Computed values

| crystal | symmetry | system | theory | remark | result |
|---|---|---|---|---|---|
| amorphous InGaZnO4 (cooled at 270 K/ps) | - | H atom (neighbours Ga at 1.55 Å (which has 3 O); nearest O at 2.79 and 2.84 Å) at an O vacancy holding one H (charge -1; as H on metal; the missing O was bonded to 1 In, 1 Ga and 2 Zn; nearest metals Ga at 1.9 Å, Zn at 2.4 Å, Zn at 2.5 Å, In at 2.9 Å and Ga at 3.4 Å) | r2SCAN meta-GGA | such values missed their lab check, which had only other elements; a learned potential made the glass; it may ionize in a larger cell; metals trap two of the electrons, and in HSE06 such forms are almost never as stable as charge +1 | C_Q(²H) 0.079 MHz; asymmetry η$_Q$ of the quadrupole coupling tensor 0.01 |
| ZrO$_2$:Yb (Pca2₁, 18.8% cation-site substitution, 4.69% of O sites vacant for charge balance) | - | 0 GPa, Zr$_{26}$Yb$_6$O$_{61}$ quasirandom supercell, single configuration | HSE06 hybrid DFT | not checked against measurements; the polar phase is strongly distorted | a-axis length 5.235 angstrom; cell length b 5.121 angstrom; c-axis lattice constant 5.140 angstrom |
| wurtzite AlN with Ca on 8.33% of the cation sites and Zr on 8.33% of the cation sites | - | (0001) film at +2% biaxial strain, one quasi-random Al40Ca4Zr4N48 cell | DFT-LDA | the same calculation in r2SCAN+rVV10 missed its lab check | squared thickness-mode coupling factor k_t² 19.8 % |
| elementary step CH$_3$NCH* → CH$_3$NC* + H* on the Ni-terminated (100) surface of δ-Ni$_2$Si (axes b < a < c) | - | - | harmonic transition-state theory on r2SCAN+rVV10//rev-vdW-DF2 | the same calculation in rev-vdW-DF2 missed its lab check on barriers | log10(k$_1$/s⁻¹), forward step, T = 200 °C 4.8; log10(k$_1$/s⁻¹), forward step, T = 300 °C 6.4; log10(k$_1$/s⁻¹), forward step, T = 400 °C 7.5; log10 k$_b$ (s⁻¹ per site, unit coverages) at 300 °C 6.6 |
| ZrCuSi2 | P4/nmm | r2SCAN structure | r2SCAN+SOC + Boltzmann transport with a constant mean free path | the same calculation in r2SCAN missed its lab check | initial slope dρ_H/dB of the ordinary Hall resistivity for B ∥ a at 295 K (negative if electron-like) 6.61 ×10⁻¹⁰ m³/C; low-field ordinary Hall coeff. (295 K, B ∥ c, n-type negative) 1.66 ×10⁻¹⁰ m³/C; direction-averaged ordinary low-field Hall coefficient R$_H$ at 295 K (negative for electrons) 4.96 ×10⁻¹⁰ m³/C |
| amorphous MoO$_3$ with an OH density of 4.1 nm⁻², as a model of native Mo oxide | - | (ethylcyclopentadienyl)(pyrrolyl)ruthenium adsorbed, 1.46 nm² supercell | transition-state theory on HSE06-D3(BJ)//r2SCAN+rVV10 | not checked against measurements; one patch of a glass that a learned potential made | molecular desorption activation energy from the local Arrhenius slope at 250 °C 1.24 eV; log10 of the molecular desorption rate constant in s⁻¹ at 150 °C 3.4; log10 of the molecular desorption rate constant in s⁻¹ at 250 °C 6.2; log10 of the molecular desorption rate constant in s⁻¹ at 350 °C 8.2; log10 of the molecular desorption rate constant in s⁻¹ at 450 °C 9.5 |
| zinc-blende indium(III) phosphide | No. 216 | Ge substituting for In, 1×10²⁰ cm⁻³ of defects in the +1 charge state, neglecting phonon-carrier scattering | PBEsol (partly with r2SCAN force constants) + T-matrix and Boltzmann transport | the same calculation in r2SCAN missed its lab check on dopants that give free carriers; the defect's scattering is probably a little low | decrease in the lattice contribution to the thermal conductivity at room temperature 40 %; added lattice thermal resistivity Δ(1/κ$_L$) at room temperature 13 m K/kW |
| gas-phase reaction BCl2(NHiPr) → BCl2 + NHiPr | - | - | ωB97M(2)//PBE0-D3(BJ) | not checked against measurements | bond dissociation enthalpy (BDE) at 298 K 558.3 kJ mol⁻¹ |
| Si(100)-(2×1) with two H atoms per dimer, one at each end | - | surface Si atom (bonded to 3 Si, and to C of the adsorbate; 0.1 Å below the adsorbate-free surface's top heavy atom) beside reacted CF2 (turned into CHF2 (with H from the slab, on Si)), surface coverage 0.85 nm⁻² | r2SCAN+rVV10 | other products may be lower | shortest Si–Si bond length 2.35 angstrom; longest Si–Si bond 2.40 angstrom; r(Si_surf–C_ads) 1.93 angstrom |
| hydroxylated monoclinic HfO2(-111), with 2.3 terminal OH and 2.3 bridging OH per nm², then modified (OH replaced by Cl: 0.8 per nm²) | - | recoil ejection of Cl from the surface, kick along the outward normal to the Cl atom, which has 3 Cl-Hf bonds to the surface and is outermost, 1.31 nm² cell at 0 K, one trajectory after a recoil of 6.254 eV | r2SCAN molecular dynamics | the fragment may still share charge with the slab where its flight was stopped | atomic-sphere magnetic moment of the Cl at t = 8.8 fs 0.00 μ_B; atomic-sphere magnetic moment of the Cl at t = 19.3 fs 0.00 μ_B; atomic-sphere magnetic moment of the Cl at t = 28.3 fs 0.00 μ_B; atomic-sphere magnetic moment of the Cl at t = 38.8 fs 0.00 μ_B; atomic-sphere magnetic moment of the Cl at t = 50.8 fs 0.00 μ_B |
| orthorhombic Hf0.5Zr0.5O2(100) on amorphous SiO2 | - | O atom (bonded to 2 Hf at 1.97 to 2.64 Å and 1 Zr at 2.03 Å; 2.7 Å from the defect's centre; 3.1 Å into the orthorhombic Hf0.5Zr0.5O2 from the interface) at an O vacancy (charge 0; 5.7 Å into the orthorhombic Hf0.5Zr0.5O2 from the interface) in a stack | HSE06 hybrid DFT | one small model of the interface; the alloy is an ordered stand-in | ground-state intrinsic atomic orbital (IAO) charge on the oxygen atom -0.76 e |
| amorphous In-Ga-Zn oxide (In:Ga:Zn = 1:4:1) | - | metal with a share of the trapped electrons at an O vacancy (charge 0) | HSE06 ΔSCF on r2SCAN geometries | not checked against measurements; a learned potential made the glass; some sites include a lasting rearrangement of the glass | Ga 2p core-level shift (CLS) averaged over 13 Ga sites and referenced to the mean Ga binding energy in the defect-free film -0.29 eV; Ga 2p CLS (min. of 13 Ga sites, site BE minus average Ga BE in the defect-free film) -0.99 eV; highest Ga 2p core-level shift among 13 Ga sites, relative to the mean Ga 2p binding energy of the defect-free film 0.15 eV; 1σ scatter in ΔE$_B$(Ga 2p) over 13 sites where the atom is Ga 0.28 eV; ΔE$_B$(Ga 2p) relative to the Ga average in the defect-free film (mean of the 9 sites coordinated to 3 O) -0.27 eV; ΔE$_B$(Ga 2p) relative to the Ga average in the defect-free film (mean of the 4 sites coordinated to 4 O) -0.33 eV |